First-principles data

Calculations on SrIn2O4 (space group Pnma) (at 300 K) with r²SCAN yield a phonon frequency at which cumulative κ_lat reaches 50% of the total of 72 cm⁻¹ and a phonon frequency at which cumulative κ_lat reaches 90% of the total of 165 cm⁻¹.
With r²SCAN, we obtain for Nb2Se (space group C2/m) (at 600 K) a median heat-carrier speed in the least thermally conductive direction of 1.7 km/s and a median heat-carrier lifetime in the least thermally conductive direction of 7.3 ps.